compound  system  method  direction-averaged surface stress (tensile positive) [N/m]
Heusler Ru₂MnSi(110) surface  Ru₂MnSi-terminated, with Ru₂MnSi beneath  DFT-r2SCAN  3.2